DFT results

PBEsol on HSE06 geometries predicts that a defect pair of an In atom occupying a Hf lattice site and a Ti atom occupying a Hf lattice site (InHf–TiHf) in monoclinic HfO2 (charge 0, spin 1/2, about C1 symmetry) (remark: a lower, rearranged state exists) has a total spin population on the Hf atoms of -0.03 electrons, a total spin population on the In atoms of 0.00 electrons, a total spin population on the O atoms of 1.06 electrons and a total spin population on the Ti atoms of -0.03 electrons.
HSE06 predicts that Si on Hf's site next to a vacancy of O in HfZrO4 (Pc) (polar orthorhombic phase, Hf and Zr in alternate (001) planes, charge +1, spin 1/2, on the O site with 2 Hf and 2 Zr at a mean 2.19 Å, about C1 symmetry) (remark: this charge is never the stable one) has a total spin population on the Hf atoms of 0.29 electrons, a total spin population on the O atoms of 0.30 electrons, a total spin population on the Si atoms of 0.00 electrons and a total spin population on the Zr atoms of 0.41 electrons.